Cs3LaCl6 (space group Fm-3m) / r²SCAN / density 2.84 g/cm³ / energy above competing phases 85 meV/atom / cohesive energy 3.81 eV/atom
cubic PdLi6Br8 (space group Fm-3m) / r²SCAN / magnetic moment 0.0 μB/atom